WGeSi (I4mm), (110) surface, 9.2 Å film
functional: PW91
electronic density of states near the Fermi level (within about 0.2 eV): 0.566 states/eV per atom

AgCu2Sn (No. 11), (010) face, 8.7-Å-thick slab
functional: PET-OMAD-S (machine-learned potential)
specific surface energy: 0.91 J/m2